Simulation summary

When Ag2SiP2 (I-42d) is calculated with r2SCAN, without spin-orbit coupling, over all directions, the average electron effective mass is 0.21 m₀.